Calculated properties

| compound | symmetry | case | lab value | functional | remark | result |
|---|---|---|---|---|---|---|
| orthorhombic PVO<sub>4</sub> | Cmcm | - | - | DFT-r2SCAN | not the ground state | calculated widest gap near the Fermi level 0.621 eV; calculated gap between filled and empty levels 0.621 eV |
| MgCd<sub>4</sub>ZnS<sub>6</sub> | Pm | neutral interstitial F (F<sub>i</sub>), 24-atom cell | - | DFT-r2SCAN | - | calculated widest gap near the Fermi level 2.046 eV; calculated gap between filled and empty levels 0.000 eV |
| AgAlSSe | I2<sub>1</sub>2<sub>1</sub>2<sub>1</sub> | Al-site Ga (Ga<sub>Al</sub>), 1 in 8 | - | GW (G0W0@r2SCAN) | - | calculated widest gap near the Fermi level 2.469 eV; calculated gap between filled and empty levels 2.469 eV |
| β-strontium hafnium sulfide | - | Sr-site Sc (Sc<sub>Sr</sub>), 1 in 8 | - | DFT-HSE06 | - | calculated widest gap near the Fermi level 2.316 eV; calculated gap between filled and empty levels 0.000 eV |
| BaLaCuTe<sub>3</sub> | Pnma | Te-site Se (Se<sub>Te</sub>) (site 2 of 3), 8.33% Se | - | DFT-r2SCAN | - | calculated widest gap near the Fermi level 1.056 eV; calculated gap between filled and empty levels 1.056 eV |
| scheelite-type YVO4 | I41/a | H substituting for O, 12.5% H | undoped YVO4 (I41/amd): optical gap = 4.0 eV (absorption edge, approximate) | evGW0@r2SCAN | - | calculated widest gap near the Fermi level 2.780 eV; calculated gap between filled and empty levels 2.780 eV |
| Cs<sub>2</sub>Au<sub>2</sub>SnS<sub>4</sub> | C2/c | - | - | DFT-r2SCAN | - | calculated widest gap near the Fermi level 2.414 eV; calculated gap between filled and empty levels 2.414 eV |
| Ge<sub>7</sub>S<sub>2</sub>Se<sub>3</sub>Te<sub>2</sub> | Cm | neutral antisite S on the Te sublattice (S<sub>Te</sub>) (site 2 of 2), 42-atom cell | - | DFT-HSE06 | - | calculated widest gap near the Fermi level 0.482 eV; calculated gap between filled and empty levels 0.482 eV |
| MgCdZn<sub>4</sub>Te<sub>6</sub> | P3m1 | - | - | N12 | - | calculated widest gap near the Fermi level 0.997 eV; calculated gap between filled and empty levels 0.997 eV |
| zinc metagermanate | Pnma | Ge-site Co (Co<sub>Ge</sub>), 1 in 8 | - | vdW-DF2 | doubtful: the result may owe much to the strain of another method's geometry | calculated widest gap near the Fermi level 0.800 eV; calculated gap between filled and empty levels 0.087 eV |
| GeSi<sub>2</sub> | P2/m | Si-site Sn (Sn<sub>Si</sub>) (next to 2 Ge and 2 Si), 1 in 16 | - | DFT-PBEsol | - | calculated widest gap near the Fermi level 0.297 eV; calculated gap between filled and empty levels 0.297 eV |
| Ca2SiS4 | Fddd | Ag substituting for Ca, 1 in 8 | - | DFT-HSE06 | - | calculated widest gap near the Fermi level 2.588 eV; calculated gap between filled and empty levels 0.974 eV; net spin moment of the cell 1 μB; largest spin moment on one atom 0.240 μB |
| In<sub>2</sub>HfSe<sub>3</sub> | P2<sub>1</sub>/m | - | - | DFT-HSE06 | - | calculated widest gap near the Fermi level 0.616 eV; calculated gap between filled and empty levels 0.616 eV |
| Al<sub>2</sub>B<sub>4</sub>N<sub>5</sub>P | P1 | N-site C (C<sub>N</sub>) (site 2 of 3), 1 in 15 | - | MVS | - | calculated widest gap near the Fermi level 2.163 eV; calculated gap between filled and empty levels 0.000 eV |
| Hf<sub>2</sub>ZrS<sub>4</sub>Se<sub>2</sub> | P-3m1 | neutral antisite Zr on the Hf sublattice (Zr<sub>Hf</sub>), 36-atom cell | - | M05-2X | - | calculated widest gap near the Fermi level 3.213 eV; calculated gap between filled and empty levels 3.213 eV |
| Al<sub>4</sub>PAs<sub>3</sub> | P-4m2 | - | - | DFT-r2SCAN | - | calculated widest gap near the Fermi level 1.698 eV; calculated gap between filled and empty levels 1.698 eV |
| discandium trisulfide | Fddd | Sc-site Sb (Sb<sub>Sc</sub>) (site 1 of 2), 1 in 16 | undoped Sc2S3 (Fddd): band gap = 2.8 eV | HISS | - | calculated widest gap near the Fermi level 1.946 eV; calculated gap between filled and empty levels 1.946 eV |
| Hg<sub>2</sub>SSe | I-42d | neutral Hg self-interstitial (Hg<sub>i</sub>), 32-atom cell | - | B3LYP+SOC | - | calculated widest gap near the Fermi level 0.970 eV; calculated gap between filled and empty levels 0.970 eV |
| Mo5Se8Te2 | - | sheet | - | HSE06@PBE | - | calculated widest gap near the Fermi level 1.772 eV; calculated gap between filled and empty levels 1.772 eV |
| In3Ga3Al2As8 | R3m | neutral As vacancy (site 4 of 8), 64-atom cell | - | DFT-HSE06 | - | calculated widest gap near the Fermi level 0.310 eV; calculated gap between filled and empty levels 0.000 eV |
| InGa<sub>7</sub>Se<sub>6</sub>S<sub>2</sub> | P3m1 | - | - | rVV10 | - | calculated widest gap near the Fermi level 0.274 eV; calculated gap between filled and empty levels 0.274 eV |
| potassium hexafluoroiridate(IV) | P-3m1 | neutral F vacancy (V<sub>F</sub>), 27-atom cell | - | r2SCAN+D3(BJ) | - | calculated widest gap near the Fermi level 1.750 eV; calculated gap between filled and empty levels 0.036 eV |
| FrTlCl<sub>3</sub> | R-3 | Fr-site Cs (Cs<sub>Fr</sub>), 1 in 6 | - | DFT (LDA) | - | calculated widest gap near the Fermi level 1.037 eV; calculated gap between filled and empty levels 0.851 eV |
| Sr<sub>2</sub>Mn<sub>2</sub>OSe<sub>2</sub>F<sub>2</sub> | I4/mmm | Se-site Bi (Bi<sub>Se</sub>), 1 in 8 | - | DFT-HSE06 | - | calculated widest gap near the Fermi level 1.950 eV; calculated gap between filled and empty levels 0.000 eV |